{"formula": "tin(IV) oxide (SnO2)", "sg": "Pnma, no. 62", "experiment": "SnO2 (phase not stated): band gap = 3.6 eV (macroscopic bulk)", "xc": "HSE06", "computed electronic band gap [eV]": 3.27}
{"formula": "CaPt2AlGe", "sg": "P4/nmm, no. 129", "case": "(100) facet, 8.2 Å slab", "xc": "HSE06", "computed electronic band gap [eV]": 0.00}
{"formula": "MgBe7C4", "sg": "P-43m, no. 215", "xc": "DD-PBE0", "computed electronic band gap [eV]": 1.80}
{"formula": "Sr2Ca2In2N", "sg": "I41/amd", "case": "(110) surface, 5.5 Å film", "xc": "r²SCAN+D3(BJ)-ATM", "computed electronic band gap [eV]": 0.00}
{"formula": "Au5Ag4Ge", "sg": "P4/mmm", "case": "(110) surface, 8.2 Å film", "xc": "r2SCAN", "computed electronic band gap [eV]": 0.00}
{"formula": "Nb3Mo2Ru", "case": "thin film exposing the (010) face, approximately 14 Å thick, {110} in cubic notation, with cobalt replacing the outermost ruthenium", "xc": "HSE06", "computed electronic band gap [eV]": 0.00}
{"formula": "CuGaTe2", "sg": "P3m1", "case": "(11-20) surface, 4.2 Å film", "experiment": "bulk CuGaTe2 (chalcopyrite, I-42d): band gap = 1.24 eV (direct)", "xc": "HSE06", "computed electronic band gap [eV]": 2.53}
{"formula": "Hf5TiRh4", "sg": "P4/mmm", "case": "(110) surface, 9.2 Å film", "xc": "HSEsol", "computed electronic band gap [eV]": 0.00}
{"formula": "Ca2PdH4", "sg": "I4/mmm, no. 139", "case": "(100) facet, 5.3 Å slab", "xc": "r2SCAN", "computed electronic band gap [eV]": 0.00}
{"formula": "La3Rh2AgIn3", "sg": "P-62m, no. 189", "case": "(10-10) facet, 13.1 Å slab", "xc": "r²SCAN+rVV10", "computed electronic band gap [eV]": 0.00}
{"formula": "SrCuSn2", "case": "thin film exposing the (001) face, ca. 9 Å thick, outermost tin exchanged for germanium", "xc": "HSE06", "computed electronic band gap [eV]": 0.00}
{"formula": "Rb2NaRuF6", "sg": "Fm-3m, no. 225", "xc": "PBEsol", "computed electronic band gap [eV]": 0.00}
{"formula": "Ta3V", "sg": "Fm-3m, no. 225", "case": "(110) facet, 6.8 Å slab", "xc": "MVS", "computed electronic band gap [eV]": 0.00}
{"formula": "La3Pt2NiSn3", "sg": "P-62m, no. 189", "xc": "r²SCAN+rVV10", "computed electronic band gap [eV]": 0.00}
{"formula": "Hf2IrPd", "sg": "C2/m, no. 12", "case": "(001) facet, 19.9 Å slab", "xc": "BEEF-vdW", "computed electronic band gap [eV]": 0.00}
{"formula": "ZrWMoN2", "sg": "Cc", "case": "(010) surface, 10.4 Å film", "xc": "r²SCAN+SOC", "computed electronic band gap [eV]": 0.00}
{"formula": "RuCoGa2", "sg": "Fm-3m, no. 225", "xc": "HSE12s", "computed electronic band gap [eV]": 0.00}
{"formula": "WReS4", "sg": "Cm, no. 8", "xc": "rev-vdW-DF2", "computed electronic band gap [eV]": 0.00}
{"formula": "TiVSi4", "sg": "C2/m, no. 12", "case": "(001) facet, 14.2 Å slab", "xc": "HSE06", "computed electronic band gap [eV]": 0.00}
{"formula": "Y6PdBi2", "sg": "P-62m, no. 189", "case": "(10-10) facet, 7.2 Å slab", "xc": "r²SCAN+D3(BJ)-ATM", "computed electronic band gap [eV]": 0.00}
{"formula": "Sr3AgIn", "case": "(001) film, about 11 Å thick ({110} on the underlying tetragonal axes), with Sn for the outermost In", "xc": "r2SCAN", "computed electronic band gap [eV]": 0.00}
{"formula": "NbRu3Ni2Al4", "sg": "Amm2, no. 38", "xc": "r2SCAN", "computed electronic band gap [eV]": 0.00}
{"formula": "CuIn2AsS2", "sg": "I-4m2, no. 119", "case": "(100) facet, 8.1 Å slab", "xc": "PBEsol", "computed electronic band gap [eV]": 0.29}
{"formula": "Cu2ZnSiSe2Te2", "sg": "Fmm2, no. 42", "xc": "HSEsol", "computed electronic band gap [eV]": 0.96}
{"formula": "CoNi", "sg": "R-3m", "case": "(0001) surface, 8.0 Å film", "xc": "PBEsol+DMFT", "computed electronic band gap [eV]": 0.00}
{"formula": "CaRuB", "sg": "P4/nmm, no. 129", "xc": "SCAN", "computed electronic band gap [eV]": 0.00}
{"formula": "Ag6AsPS6", "sg": "R3", "xc": "PBEsol", "computed electronic band gap [eV]": 0.94}
{"formula": "SrRhNiSb2", "sg": "P4/nmm", "case": "(100) surface, 4.5 Å film", "xc": "PBEsol+DMFT", "computed electronic band gap [eV]": 0.00}
{"formula": "Rb2AgNbSe4", "sg": "Fddd, no. 70", "case": "(100) facet, 7.5 Å slab", "xc": "PBEsol", "computed electronic band gap [eV]": 0.00}
{"formula": "Hf2CN", "sg": "P4/nmm, no. 129", "case": "(110) facet, 4.6 Å slab", "xc": "mBEEF", "computed electronic band gap [eV]": 0.00}
{"formula": "Pb4CdTe5", "sg": "C2/m, no. 12", "case": "(100) facet, 11.6 Å slab", "xc": "vdW-DF", "computed electronic band gap [eV]": 0.51}
{"formula": "RbAlS2", "sg": "Ama2, no. 40", "xc": "LAK", "computed electronic band gap [eV]": 3.57}